1. BaTe2 (barium ditelluride) [#12]: HSE06 calculated smallest valence-to-conduction band separation at the same k-point 0.73 eV, calculated band gap with SOC 0.62 eV, calculated smallest same-k valence-to-conduction gap with SOC 0.69 eV
2. In3Se4 [C2/m]: r2SCAN+rVV10 DOS at EF 0.17 per eV per atom
3. U2CeCs2Se6 [#12]: r2SCAN+rVV10 net magnetization 0.17 T
4. Sn4Ni2Sr3 [#12]: r2SCAN number of 3d electrons per nickel atom in filled states 9.0, mean energy of the filled nickel 3d states measured from the Fermi level -1.64 eV, number of 5s electrons per tin atom in filled states 1.6, mean energy of the filled tin 5s states measured from the Fermi level -7.35 eV, number of 5p electrons per tin atom in filled states 3.3, mean energy of the filled tin 5p states measured from the Fermi level -2.23 eV
5. K3Na3MgBr8 [R-3m]: r2SCAN+rVV10 energy separation between the two highest valence bands 0.00 eV
6. Cs2YPuSe4 [P2/m]: r2SCAN+rVV10 shifted to the HSE06 gap refractive index n (λ → ∞) 2.26, electronic dielectric constant 5.12, refractive index n (λ = 589 nm) 2.48, optical anisotropy Δn in the long-wavelength limit 0.137, birefringence (λ = 589 nm) 0.273, direct optical absorption onset E_onset at 1 μm⁻¹ 2.10 eV
7. NpLiRb2Cl6 [#225]: r2SCAN+rVV10 calculated band gap Eg 1.82 eV
8. Ni5As2 [P63cm]: r2SCAN Ni-3d N(EF) per eV per Ni atom 0.48, As-4s N(EF) per eV per As atom 0.040, As-4p N(EF) per eV per As atom 0.24
9. Ti3InO [Cmcm]: r2SCAN (remark: metallic, and in good metals electrons carry most of the heat) Pugh's ductility index (B/G) 2.17, longitudinal sound velocity vL 6.10 km s⁻¹, S-wave velocity VS 3.26 km s⁻¹, average sound speed v_avg 3.64 km s⁻¹, Debye temperature θD 441 K, κ_min 1.2 W m⁻¹ K⁻¹
10. Rh4Sr2GeSb3 [#115]: r2SCAN elastic tensor component C11 136 GPa, elastic tensor component C12 55.5 GPa, elastic tensor component C13 94.3 GPa, elastic tensor component C33 152 GPa, elastic tensor component C44 44.7 GPa, elastic tensor component C66 14.9 GPa
11. ZrGe2 [Fddd]: r2SCAN size of the Ge NMR quadrupolar coupling CQ 56.9 MHz, frequency of the uppermost Ge NQR line 9.35 MHz
12. Mn2La2C3 [#12]: r2SCAN size of the Mn NMR quadrupolar coupling CQ 16.1 MHz, frequency of the uppermost Mn NQR line 4.47 MHz
13. Ga2Pd4YCa [#187]: r2SCAN average atomic basin volume of calcium from Bader analysis 13.6 Å3, average atomic basin volume of yttrium from Bader analysis 15.0 Å3, average atomic basin volume of palladium from Bader analysis 22.2 Å3, average atomic basin volume of gallium from Bader analysis 17.0 Å3
14. BeAg3F5 [#140]: r2SCAN shifted to the HSE06 gap no(589 nm) 1.75, c-axis refractive index at 589 nm 1.72
15. AgMnS2 [P-1]: HSE06 calculated smallest valence-to-conduction band separation at the same k-point 1.49 eV
16. La12Si6Bi [#204]: r2SCAN number of 6s electrons per bismuth atom in filled states 1.7, mean energy of the filled bismuth 6s states measured from the Fermi level -10.93 eV, number of 6p electrons per bismuth atom in filled states 3.7, mean energy of the filled bismuth 6p states measured from the Fermi level -2.55 eV